Pt(111) (clean surface), reaction Ru(dmbd)(CO)3 → Ru(CO)3* + dmbd* (Ru(dmbd)(CO)3 = tricarbonyl(2,3-dimethylbutadiene)ruthenium), cell footprint 1.07 nm²
functional: RPBE//r²SCAN+rVV10
remark: not checked against measurements; its electronic state is in doubt
reaction energy from the separated reactants to the adsorbed products: 0.76 eV

Al(CH3CH(CH2)CH3)2(CH3CH(CH3)O) adsorbed on Al-terminated γ-TiAl(110)
functional: rev-vdW-DF2
remark: some starts fell apart, so it may be short-lived
shortest bond between an Al atom of the adsorbate and an Al atom of the surface: 2.67 angstrom
shortest Al-Ti distance (adsorbate Al, surface Ti): 2.95 angstrom
shortest C-Al distance (adsorbate C, surface Al): 2.31 angstrom
shortest O-Al distance (adsorbate O, surface Al): 1.89 angstrom
length of the longest Al-C bond within the adsorbed species: 2.18 angstrom
maximum C–C bond distance in the adsorbate: 1.55 angstrom